Calculations on a Bi₂GeTe₄ (0001)/Si (100) junction, coincidence cell 4 with r2SCAN+rVV10 with HSE06 band edges yield a valence offset (film less substrate) of -0.147 eV and a conduction offset (film less substrate) of -0.919 eV.